DFT results

Within r²SCAN, orthorhombic Ca7Ga3N2 in Cmmm, #65 is found to have an imaginary part of the interband dielectric function at 0.5 eV of 8.3, an imaginary part of the interband dielectric function at 0.75 eV of 7.3, an imaginary part of the interband dielectric function at 1 eV of 6.6, an imaginary part of the interband dielectric function at 1.25 eV of 5.3, an imaginary part of the interband dielectric function at 1.5 eV of 6.5 and an imaginary part of the interband dielectric function at 2 eV of 11.
Within r²SCAN, tetragonal Sc4RhPt3 in P4/mmm, #123 is found to have an imaginary part of the interband dielectric function at 3 eV of 4.2 and an imaginary part of the interband dielectric function at 5 eV of 16.
Within r²SCAN, TiV2Mo3B4 in Amm2 is found to have an imaginary part of the interband dielectric function at 3 eV of 20 and an imaginary part of the interband dielectric function at 5 eV of 14.
Within r²SCAN, rhombohedral BaCa2Pd9 in R-3m, #166 is found to have an imaginary part of the interband dielectric function at 3 eV of 10 and an imaginary part of the interband dielectric function at 5 eV of 5.1.
Within r²SCAN+rVV10, TiNb2S6 in C2/m is found to have an imaginary part of the interband dielectric function at 3 eV of 3.3 and an imaginary part of the interband dielectric function at 5 eV of 10.
monoclinic KCr2O4 in P2/m, #10 was studied in r²SCAN+U, where its imaginary part of the interband dielectric function at 3 eV equals 0.03 and its imaginary part of the interband dielectric function at 5 eV equals 4.6.
orthorhombic Sr4Ca3Sn3N2 in Cmmm, #65 was studied in r²SCAN, where its imaginary part of the interband dielectric function at 3 eV equals 8.5 and its imaginary part of the interband dielectric function at 5 eV equals 5.6.
monoclinic YAu5 in Cm, #8 was studied in r²SCAN, where its imaginary part of the interband dielectric function at 3 eV equals 9.4 and its imaginary part of the interband dielectric function at 5 eV equals 6.0.
tetragonal HfPd7P2 in I4/mmm, #139 was studied in r²SCAN, where its imaginary part of the interband dielectric function at 3 eV equals 11 and its imaginary part of the interband dielectric function at 5 eV equals 9.4.
Within r²SCAN, tetragonal Sr2Au3InAl4 in P-4m2, #115 is found to have an imaginary part of the interband dielectric function at 3 eV of 8.9 and an imaginary part of the interband dielectric function at 5 eV of 5.5.
hexagonal TiPtGa in P63/mmc, #194 was studied in r²SCAN, where its imaginary part of the interband dielectric function at 0.5 eV equals 86, its imaginary part of the interband dielectric function at 0.75 eV equals 29, its imaginary part of the interband dielectric function at 1 eV equals 37, its imaginary part of the interband dielectric function at 1.25 eV equals 34, its imaginary part of the interband dielectric function at 1.5 eV equals 23 and its imaginary part of the interband dielectric function at 2 eV equals 19.
Within r²SCAN, hexagonal La2Pd3Zn6 in P-62m, #189 is found to have an imaginary part of the interband dielectric function at 3 eV of 9.2 and an imaginary part of the interband dielectric function at 5 eV of 4.7.
Within r²SCAN, tetragonal Mg2Sb in I4/mmm, #139 is found to have an imaginary part of the interband dielectric function at 3 eV of 22 and an imaginary part of the interband dielectric function at 5 eV of 7.7.
La2Mg3Ru2 in C2/m was studied in r²SCAN, where its imaginary part of the interband dielectric function at 3 eV equals 15 and its imaginary part of the interband dielectric function at 5 eV equals 5.2.
hexagonal Y3Mg3Ag2Al in P-62m, #189 was studied in r²SCAN, where its imaginary part of the interband dielectric function at 0.5 eV equals 65, its imaginary part of the interband dielectric function at 0.75 eV equals 41, its imaginary part of the interband dielectric function at 1 eV equals 30, its imaginary part of the interband dielectric function at 1.25 eV equals 27, its imaginary part of the interband dielectric function at 1.5 eV equals 22 and its imaginary part of the interband dielectric function at 2 eV equals 17.
WMo8 in I4/mmm was studied in r²SCAN, where its imaginary part of the interband dielectric function at 3 eV equals 25 and its imaginary part of the interband dielectric function at 5 eV equals 23.
Within r²SCAN, Ca3RhC4 in C2/m is found to have an imaginary part of the interband dielectric function at 0.5 eV of 16, an imaginary part of the interband dielectric function at 0.75 eV of 11, an imaginary part of the interband dielectric function at 1 eV of 6.3, an imaginary part of the interband dielectric function at 1.25 eV of 3.6, an imaginary part of the interband dielectric function at 1.5 eV of 4.9 and an imaginary part of the interband dielectric function at 2 eV of 5.1.
Within r²SCAN, Sc2AsSe in Pmmn is found to have an imaginary part of the interband dielectric function at 3 eV of 8.5 and an imaginary part of the interband dielectric function at 5 eV of 9.4.
Within r²SCAN, hexagonal Sc3Ru3Ge2P in P-62m, #189 is found to have an imaginary part of the interband dielectric function at 0.5 eV of 6.9, an imaginary part of the interband dielectric function at 0.75 eV of 3.0, an imaginary part of the interband dielectric function at 1 eV of 10, an imaginary part of the interband dielectric function at 1.25 eV of 17, an imaginary part of the interband dielectric function at 1.5 eV of 20 and an imaginary part of the interband dielectric function at 2 eV of 18.
Within r²SCAN, monoclinic Ca3AgSi3 in C2/m, #12 is found to have an imaginary part of the interband dielectric function at 0.5 eV of 10, an imaginary part of the interband dielectric function at 0.75 eV of 9.0, an imaginary part of the interband dielectric function at 1 eV of 10, an imaginary part of the interband dielectric function at 1.25 eV of 11, an imaginary part of the interband dielectric function at 1.5 eV of 9.4 and an imaginary part of the interband dielectric function at 2 eV of 13.
Within r²SCAN, Nb2Fe3Pt in P63/mmc is found to have an imaginary part of the interband dielectric function at 0.5 eV of 131, an imaginary part of the interband dielectric function at 0.75 eV of 82, an imaginary part of the interband dielectric function at 1 eV of 53, an imaginary part of the interband dielectric function at 1.25 eV of 41, an imaginary part of the interband dielectric function at 1.5 eV of 35 and an imaginary part of the interband dielectric function at 2 eV of 25.
hexagonal NbPtAl in P63/mmc, #194 was studied in r²SCAN, where its imaginary part of the interband dielectric function at 0.5 eV equals 70, its imaginary part of the interband dielectric function at 0.75 eV equals 44, its imaginary part of the interband dielectric function at 1 eV equals 47, its imaginary part of the interband dielectric function at 1.25 eV equals 36, its imaginary part of the interband dielectric function at 1.5 eV equals 29 and its imaginary part of the interband dielectric function at 2 eV equals 24.
Within r²SCAN, trigonal BaSrCu2As2 in P-3m1, #164 is found to have an imaginary part of the interband dielectric function at 0.5 eV of 0.18, an imaginary part of the interband dielectric function at 0.75 eV of 0.18, an imaginary part of the interband dielectric function at 1 eV of 0.22, an imaginary part of the interband dielectric function at 1.25 eV of 1.2, an imaginary part of the interband dielectric function at 1.5 eV of 5.9 and an imaginary part of the interband dielectric function at 2 eV of 13.
ZrAg2Zn in P4mm was studied in r²SCAN, where its imaginary part of the interband dielectric function at 0.5 eV equals 78, its imaginary part of the interband dielectric function at 0.75 eV equals 54, its imaginary part of the interband dielectric function at 1 eV equals 45, its imaginary part of the interband dielectric function at 1.25 eV equals 25, its imaginary part of the interband dielectric function at 1.5 eV equals 20 and its imaginary part of the interband dielectric function at 2 eV equals 15.
trigonal MgScSe2 in P-3m1, #164 was studied in r²SCAN, where its imaginary part of the interband dielectric function at 0.5 eV equals 11, its imaginary part of the interband dielectric function at 0.75 eV equals 28, its imaginary part of the interband dielectric function at 1 eV equals 14, its imaginary part of the interband dielectric function at 1.25 eV equals 8.8, its imaginary part of the interband dielectric function at 1.5 eV equals 0.97 and its imaginary part of the interband dielectric function at 2 eV equals 1.3.
La2Ni3AuSn4 in P-4m2 was studied in r²SCAN, where its imaginary part of the interband dielectric function at 3 eV equals 10 and its imaginary part of the interband dielectric function at 5 eV equals 8.2.
Within r²SCAN, Y2Pt9Al16 in Immm is found to have an imaginary part of the interband dielectric function at 0.5 eV of 71, an imaginary part of the interband dielectric function at 0.75 eV of 41, an imaginary part of the interband dielectric function at 1 eV of 34, an imaginary part of the interband dielectric function at 1.25 eV of 25, an imaginary part of the interband dielectric function at 1.5 eV of 19 and an imaginary part of the interband dielectric function at 2 eV of 16.
EuYIn2 in P4/mmm was studied in r²SCAN, where its imaginary part of the interband dielectric function at 0.5 eV equals 27, its imaginary part of the interband dielectric function at 0.75 eV equals 41, its imaginary part of the interband dielectric function at 1 eV equals 26, its imaginary part of the interband dielectric function at 1.25 eV equals 24, its imaginary part of the interband dielectric function at 1.5 eV equals 26 and its imaginary part of the interband dielectric function at 2 eV equals 25.
rhombohedral Sc4PdCu2Ag in R-3m, #166 was studied in r²SCAN, where its imaginary part of the interband dielectric function at 3 eV equals 7.5 and its imaginary part of the interband dielectric function at 5 eV equals 8.6.
Within r²SCAN, orthorhombic Nb2Co3Ni3 in Pmmm, #47 is found to have an imaginary part of the interband dielectric function at 3 eV of 30 and an imaginary part of the interband dielectric function at 5 eV of 7.8.
La2Mg6Ge3 in P-62m was studied in r²SCAN, where its imaginary part of the interband dielectric function at 3 eV equals 19 and its imaginary part of the interband dielectric function at 5 eV equals 5.2.
cubic TiCoPdSn in F-43m, #216 was studied in r²SCAN, where its imaginary part of the interband dielectric function at 0.5 eV equals 66, its imaginary part of the interband dielectric function at 0.75 eV equals 28, its imaginary part of the interband dielectric function at 1 eV equals 30, its imaginary part of the interband dielectric function at 1.25 eV equals 25, its imaginary part of the interband dielectric function at 1.5 eV equals 20 and its imaginary part of the interband dielectric function at 2 eV equals 16.